Compound & Symmetry & Case & Method & Remark & Result \\
\hline
reaction RhCp(CO)2* → Rh(cyclo[CCHCHCHCH])(CO)2* + H* on Rh(211) precovered with 7.9 O per nm² & - & periodic surface cell of 1.78 square nanometres & harmonic transition-state theory on optB88-vdW//rev-vdW-DF2 & the same calculation in rev-vdW-DF2 missed its lab check on clean surfaces' barriers; the layer rearranges into a higher form than its reference, and a lower one may exist; may be too fast, as any rise to the separated fragments isn't counted & log10 of the probability of reaction per impinging gas molecule at 300 °C, provided the layer does not block it 0.0 \\
low quartz (O₂Si) & - & (Liᵢ–C_O) defect complex, overall spin moment 0 μB when the defect charge is +3, 1 μB when it is +2 & HISS & the same atoms are lower as another defect; one charge is never the lowest (negative U); the pair isn't bound at some charges; an unsure charge correction; such values missed their lab check & vertical optical emission energy, conduction band to defect, charge +3 before capture 5.36 eV; E_abs for electron photoemission to the conduction band from q = +2 (vertical) 8.49 eV; Eem for hole capture at q = +2 (vertical, if radiative) 0.48 eV; vertical photoionization energy for hole emission from charge state +3 3.61 eV \\
amorphous In-Ga-Zn oxide (In:Ga:Zn = 4:1:1) & - & In atom (bonded to 5 O; 3.88 Å from the defect) at an O vacancy holding one H (charge -1; as H on metal; the missing O was bonded to 3 In and 1 Zn; nearest metals In at 1.9 Å, Zn at 2.2 Å, In at 2.3 Å, In at 2.5 Å and Ga at 3.2 Å) & r2SCAN meta-GGA & such values missed their lab check, which had only other elements; a learned potential made the glass; it may ionize in a larger cell; metals trap two of the electrons, and in HSE06 such forms are almost never as stable as charge +1 & QCC C_Q for In-115 183 MHz; asymmetry parameter η of the electric field gradient tensor 0.47 \\
isolated In adatom on Ir(100) & - & - & DFT (PBEsol) & the same calculation in r2SCAN+rVV10 missed its lab check on barriers & Ea for hopping along the fast-diffusion direction 0.580 eV \\
reaction Al(N(CH3)2)3* → Al(N(CH3)2)2* + N(CH3)2* on Al/Ni-terminated NiAl(110) precovered with 2.4 Me-amd per nm² & - & 1.64 nm² cell, Me-amd: N,N'-dimethylacetamidinate & RPBE//rev-vdW-DF2 & the saddle has no imaginary mode on a rigid slab & ΔETS relative to the clean surface (gas-phase reference for both) 3.75 eV \\
cubic Al₃As₄In & P4̄3m & point defect Ba_In, atomically ordered alloy & DD-RSH-CAM & this method missed its lab check & lower end of the stable charge-state range -1 e \\
product complex of the gas-phase protolysis MoH2(EtCp)2 + N2H4 → MoH2(NH2NH)(EtCp) + EtCpH & - & singlet; EtCpH: 1-ethylcyclopentadiene & ωB97X-D3(BJ) & - & Mo–C distance (bond broken in the reaction) 2.31 angstrom; Mayer bond order of the Mo–C bond broken in the reaction 1.25; H–N distance (bond broken in the reaction) 2.58 angstrom; Mayer bond order of the H–N bond broken in the reaction 0.00; r_Mo–N (bond formed during the reaction) 2.07 angstrom; molybdenum-nitrogen bond order from Mayer analysis for the bond that the reaction forms 1.41 \\
F-43m GaAs with [Sb_As] = 1.4×10²¹ cm⁻³ (6.25% of As sites) & - & neutral dopants in a periodic supercell, undoped r2SCAN lattice parameters, without SOC & r2SCAN meta-GGA & not checked against measurements & free-carrier-to-dopant ratio n_free/N_dop (carriers in host bands) 0.00 \\
RuO2 & P42/mnm & Cl trapped at a vacancy of Ru, Cl next to 1 O & r2SCAN meta-GGA & run without spin, though r2SCAN would give the crystal moments & Bader charge on Cl 0.54 e; Bader atomic volume of chlorine 14.2 Å^3 \\
P loss from adsorbed MoP(PF₃)₄ to give Mo(PF₃)₄* and P* on β-Mo₂N(001) with Mo/N termination & - & - & harmonic transition-state theory on r2SCAN+rVV10//rev-vdW-DF2 & the same calculation in rev-vdW-DF2 missed its lab check on barriers; a pose with a barely broken bond is lower; only an estimate, as no saddle converged & log10 of the forward rate constant in s⁻¹ at 200 °C 12.4; log10 of the forward rate constant in s⁻¹ at 300 °C 12.4; log10 of the forward rate constant in s⁻¹ at 400 °C 12.4 \\
cubic rocksalt (B1) AlN with gallium and yttrium substituting 16.7% and 16.7% of the cations, respectively & - & fully relaxed Al₃₂Ga₈Y₈N₄₈ supercell, one special quasi-random structure & r2SCAN+rVV10 & - & volume per cation 19.21 Å^3 \\
AlSb & F-43m & Bi on Al's site & r2SCAN+rVV10 & - & Bader charge of the Bi atom in charge state +2 0.20 e; Bader charge of the Bi atom in charge state +1 0.27 e; Bader charge of the Bi atom in charge state 0 0.34 e \\
gas-phase ion-pair formation e⁻ + ScCl2(OtBu) → ScCl2⁻ + OtBu⁺ (rearranged) + e⁻ & - & - & CCSD(T)//ωB97X-D3(BJ) & not checked against measurements; spin-contaminated & thermodynamic energy threshold E_thr at 0 K 9.86 eV \\
wurtzite AlN & P63mc & B on Al's site next to Si on Al's site, charge 0, C1 symmetry, local vibrational mode: the 2nd highest of 3, mostly of atoms other than the defect's B and Si, in a phonon gap & r2SCAN meta-GGA & its lab check passed, but had no case like this & ν_harm 606 1/cm; harmonic LVM frequency for ¹⁰B instead of ¹¹B at the defect B site 607 1/cm \\
one Sn atom on free-standing monolayer 1T-HfSe2 with two Se vacancies, one in each face and as close as they can be & - & at the transition state for passing through & r2SCAN+rVV10 & - & atom-to-midplane distance of the sheet 1.44 angstrom; Bader charge on the Sn atom -0.57 e; r_min(Sn–Hf) 2.77 angstrom; deformation energy of the sheet 0.64 eV \\
SiHCl₃/NbSi₂(101̄2) (Si termination, N(CH₃)₂ precoverage 3.9 nm⁻²) & - & periodic surface cell of 1.53 square nanometres & optB88-vdW//rev-vdW-DF2 & the same calculation in rev-vdW-DF2 missed its lab check on clean surfaces; an adsorbed state may be short-lived & ΔΔE_ads vs. clean surface (positive = weaker binding) -0.04 eV \\
diffusion of the Si vacancy along the coincidence interface of Si-terminated CoSi2(111) with Ta-terminated WC-type TaN(0001) & - & 7:12 coincidence cell, rotation angle 10.9°, TaN strained by -2.2% and -2.2% & r2SCAN meta-GGA & this method missed its lab check; an idealized interface; may depend on the cell's width & segregation energy of the defect from the CoSi₂ lattice interior (negative = trapped at the boundary) -1.57 eV \\
rhombohedral LaAlO3 & R-3c & Nb on Al's site & DD-RSH-CAM & - & PL FWHM (300 K, hole capture, initial charge +1) 0.75 eV \\
tetragonal P42/nmc Hf₀.₅Zr₀.₅O₂ co-doped with Sc on 3.12% of cation sites and F on 1.56% of anion sites & - & fully relaxed Zr₁₆Hf₁₅ScO₆₃F supercell, one special quasi-random structure & r2SCAN+rVV10 & not checked against measurements & mean optical dielectric constant 4.90 \\
adsorbed SiH₃SiH₂ on Si-terminated CoSi₂(111) carrying 9.0 pre-adsorbed Cl per nm² & - & periodic surface cell of 1.12 square nanometres & optB88-vdW//rev-vdW-DF2 & the same calculation in rev-vdW-DF2 missed its lab check on clean surfaces; the layer rearranges into a higher form than its reference, and a lower one may exist; an adsorbed state may be short-lived; a bond is so stretched that an adsorbate may be little more than its pieces; may include a further rebuilding of the surface; the clean surface was searched harder than the layer & ΔΔE_ads vs. clean surface (positive = weaker binding) 1.88 eV \\
CO adsorbed on F-precovered Mo(110) with 10.7 F atoms per nm² & - & periodic surface cell of 1.12 square nanometres & rev-vdW-DF2 & the layer rearranges into a higher form than its reference, and a lower one may exist; the layer has a lower arrangement that the search missed & shortest C-Mo distance (adsorbate C, surface Mo) 2.03 angstrom; r(C–O) within the adsorbate 1.16 angstrom \\
Ti(NH₂)I₃ + NH₃ → Ti(NH₂)₂I₂ + HI (gas-phase protonolysis) & - & - & r2SCAN-D4//ωB97X-D3(BJ) & the same calculation in ωB97M-V missed its lab check on activation energies; the saddle lies below the separated products & enthalpy barrier at 298 K with respect to the free reactants on the singlet potential energy surface 35.2 kJ mol⁻¹ \\
hexagonal GaN & - & (V_N–Mn_Ga) defect complex, charge +3, spin 2, about Cs symmetry, nucleus: Ga with 4 N at 1.94 to 1.97 Å, 3.34 Å from the atom with the most spin & HSE06 hybrid DFT & - & ⁶⁹Ga quadrupole coupling constant -7.32 MHz; ηQ 0.80; spin density integrated over the atom's Voronoi cell 0.010 electrons; PAW-sphere s spin population of the atom 0.004 electrons; local p-channel spin population (PAW-sphere projection) 0.006 electrons \\
cubic CdTe & - & (Cl_Te–As_Te) defect complex, q = 0 & r2SCAN meta-GGA & - & mean QTAIM charge q(Te) of 2 atoms 6.0 Å from the centre of the defect -0.59 e; mean QTAIM charge q(Te) of 3 atoms 6.1 Å from the centre of the defect -0.60 e; net atomic charge from Bader analysis for one Te atom 6.9 Å from the center of the defect -0.59 e; net atomic charge from Bader analysis for one Te atom 7.1 Å from the center of the defect -0.60 e \\